Within DFT-r2SCAN, Ru5Pt3Al8 (space group Pm-3m) (remark: doubtful) is found to have an optical reflectance for 589 nm light of 47.04 %, a refractive index at a wavelength of 589 nm of 2.938 and an extinction coefficient at 589 nm of 2.585.

Within DFT-r2SCAN, YTi2Co2 (space group I4/mmm) is found to have a mean atomic volume of 16.7 Å³ per atom.

Within HSEsol, LaNbO4(110) (space group Cmc2_1) (d_slab = 7.6 Å) is found to have an EA of 1.79 eV.

The (001) surface of BaCrS2 (space group P4/nmm) (9.0 Å film) was studied in DFT-HSE06 (remark: doubtful), where its calculated band gap equals 0.92 eV.

Within optPBE-vdW, a neutral vacancy on the carbon sublattice (V_C) in Ti6CN (space group P-31c) (pure-element reservoirs, 48-atom supercell) (remark: doubtful: it includes the strain energy of another functional's geometry) is found to have a defect formation enthalpy ΔHf of 1.97 eV.

Within DFT-PBEsol, Ba5Ga2Al3Sn (space group P-6m2) is found to have an E_f of -0.48 eV/atom.

Within N12, Y4AsTe3(100) (space group I4/mmm) (d_slab = 15.0 Å) is found to have a calculated band gap of 0.00 eV.

Within DFT-PBEsol, Cu3Sn (space group P63/mmc) is found to have an electronic DOS in a window of about ±0.4 eV centered on the Fermi energy of 0.263 states/eV per atom.

TiVSn(001) (space group I4/mmm) (d_slab = 14.3 Å) was studied in DFT-PBEsol, where its surface energy γ equals 1.04 J/m^2.

Within SCAN+rVV10, a neutral Fe vacancy (site 2 of 2) in MgFe2 (space group P63/mmc) (36-atom cell, Mg-rich) (remark: doubtful: it includes the strain energy of another functional's geometry) is found to have a defect formation enthalpy ΔHf of 1.65 eV.

Substitutional boron on the carbon site (B_C) in CsAuC2 (space group P4/mmm) (1 out of 32) was studied in r2SCAN+D3(BJ), where its total spin magnetic moment of the cell equals 1 Bohr magnetons and its highest spin magnetic moment among all atomic sites equals 0.189 Bohr magnetons.

Within HSE12s, Zr2W2C3(11-20) (space group R-3m) (d_slab = 6.3 Å) is found to have a workfunction of 3.35 eV.